Calculated properties

With r2SCAN meta-GGA, we obtain for CaLaPtCu [#216] a states at the Fermi level per eV per atom of its element (Ca 3d) of 0.32, a states at the Fermi level per eV per atom of its element (La 5d) of 1.19, a states at the Fermi level per eV per atom of its element (La 4f) of 0.086, a states at the Fermi level per eV per atom of its element (Pt 5d) of 0.18 and a states at the Fermi level per eV per atom of its element (Cu 3d) of 0.10.